## bismuth oxytelluride [I4/mmm, tetragonal], (101) facet, 3.8 Å thick
GGA-PBE results
surface formation energy: 0.3 J/m²

## TaGe2 [P6222], (0001) surface, 9.1 Å film
GGA-PBE results
surface formation energy: 1.8 J/m²

## WMoIn2As2 [C2/m], (100) surface, 18.7 Å film
GGA-PBEsol results
surface formation energy: 0.7 J/m²

## lead cadmium selenide PbCd$_4$Se$_5$ [Imm2, orthorhombic], (100) facet, 4.4 Å thick
optB88-vdW results
remark: doubtful: it includes the strain energy of another functional's geometry
surface formation energy: 0.3 J/m²

## tungsten digermanide [I4/mmm, tetragonal], (001) facet, 12.3 Å thick
GGA-PBEsol results
surface formation energy: 1.8 J/m²

## Au [Im-3m], (110) surface, 9.2 Å film
GGA-PBEsol results
surface formation energy: 1.0 J/m²
measured: Au (fcc, Fm-3m): mean surface energy = 1.4 J/m² (solid surface tension)

## tantalum niobium phosphide TaNbP$_2$ [Pmm2, orthorhombic], (010) facet, 11.6 Å thick
MACE-MPA-0 (machine-learned potential) results
surface formation energy: 2.4 J/m²

## MnIrB4 [Pmm2], (110) surface, 4.8 Å film
GGA-PBE results
remark: doubtful
surface formation energy: 2.0 J/m²